formula, symmetry, case, theory, average volume per atom [Å3/atom]
potassium silver oxide KAgO2, Pmmm, -1% (001) biaxial strain, PBEsol, 15.3